Simulation summary

* Si0.5Ge0.5(100)-(2×1) with the dangling bond of every dimer atom saturated by one H, surface Ge atom (bonded to H and 2 Ge, and to Al of the adsorbate; 0.2 Å above the adsorbate-free surface's top heavy atom) beside reacted AlMe2(OiPr) (inserted into a surface Ge-Si bond), surface concentration Γ = 0.82 nm⁻²: PBEsol ΔSCF on r2SCAN+rVV10 geometries (remark: its lab check passed, but had no case like this; one random arrangement of the alloy; a 3p hole stands in for the 3d one; other products may be lower) BE(Ge 3d5/2) relative to E_vac of the surface prior to adsorption (single-line experimental calibration) 33.43 eV, Ge 3d5/2 core-level shift with respect to the substrate line -0.25 eV
* pristine p(2×2)-reconstructed Ge(100) with buckled dimers, surface Ge atom (bonded to 3 Ge, and to Cl of the adsorbate; 0.5 Å below the adsorbate-free surface's top heavy atom; one of 2 alike) beside reacted Cl2 (split into 2 × Cl (on Ge)), surface concentration Γ = 0.78 nm⁻²: PBEsol ΔSCF on r2SCAN+rVV10 geometries (remark: a 3p hole stands in for the 3d one; other products may be lower) BE(Ge 3d5/2) relative to E_vac of the surface prior to adsorption (single-line experimental calibration) 34.22 eV, Ge 3d5/2 core-level shift with respect to the substrate line 0.40 eV